Computed values

Crystal & Symmetry & Functional & Result \\
\hline
BaGeV2O8 & P-3 & r2SCAN shifted to the HSE06 gap & refractive index at 589 nm (across c) 2.00; refractive index at 589 nm (along c) 2.04 \\
In2PaTaO8 & Cmmm & r2SCAN shifted to the HSE06 gap & refractive index at 589 nm (along a) 2.14; refractive index at 589 nm (along b) 1.98; refractive index at 589 nm (along c) 2.18 \\
hexagonal potassium hexafluoromanganate & - & r2SCAN+U shifted to the HSE06 gap & refractive index at 589 nm (across c) 1.56; refractive index at 589 nm (along c) 1.55 \\
RbAgZrSe2S & P21/m & r2SCAN+rVV10 shifted to the HSE06 gap & refractive index at 589 nm (at 18° from a) 2.73; refractive index at 589 nm (at 39° from c) 3.17; refractive index at 589 nm (along b) 3.32 \\
Ba2(CO3)F2 & Pbcn & r2SCAN shifted to the HSE06 gap & refractive index at 589 nm (along a) 1.66; refractive index at 589 nm (along b) 1.66; refractive index at 589 nm (along c) 1.58 \\
InAlS3 & Cmc21 & r2SCAN+rVV10 shifted to the HSE06 gap & refractive index at 589 nm (along a) 2.50; refractive index at 589 nm (along b) 2.45; refractive index at 589 nm (along c) 2.53 \\
Cu2CdO3 & Pmmn & r2SCAN shifted to the HSE06 gap & refractive index at 589 nm (along a) 3.64; refractive index at 589 nm (along b) 2.39; refractive index at 589 nm (along c) 2.13 \\
CdSn2S3 & Imm2 & r2SCAN+rVV10 shifted to the HSE06 gap & refractive index at 589 nm (along a) 3.57; refractive index at 589 nm (along b) 3.90; refractive index at 589 nm (along c) 3.71 \\